Simulation summary

formula; symmetry; method; result
Li₂CrF₆; P4₂/mnm; DFT (PBEsol); formation energy from the elements -2.73 eV atom⁻¹
MgSiNSb; P3m1; TASK; conduction-band effective mass 0.44 m₀